NaEr(SO$_4$)$_2$ [P2$_1$/m] was studied in r2SCAN0 (remark: 4f moments left out), where its net spin moment equals 0.0 μ_B/atom.
CaFe$_2$O$_4$ [P2$_1$/m] was studied in r2SCAN+U, where its theoretical band gap equals 1.6 eV. Experiment gives CaFe2O4 (Pnma) a band gap of 1.9 eV (p-type).
Within RPBE against the same mixture, Ta$_3$WC$_3$ [R3m] (compare: mixture) is found to have a RPBE formation energy with respect to the mixture of competing phases of 21 meV atom⁻¹.
BaSrAsI [P-3m1] was studied in a fit to the RPA's screening (on r2SCAN's bands), where its reciprocal screening length equals 1.13 Å⁻¹.
Within r2SCAN+D4, PBr$_4$Cl [P$\bar{4}$3m] is found to have a net spin moment of 0.0 μ_B/atom.
PbCdOCl$_2$ [C2/m] (gap: HSE06) was studied in the Bethe-Salpeter equation (on r2SCAN's bands, from HSE06's gap), where its first bright exciton energy (based on the HSE06 gap) equals 3.65 eV.
CuHAsO$_4$ [Pc] was studied in r²SCAN, where its heat of formation equals -1.1 eV/atom.
TmTa$_3$O$_6$ [P$\bar{6}$2m] was studied in GGA-PBE, where its heat of formation equals -2.7 eV/atom.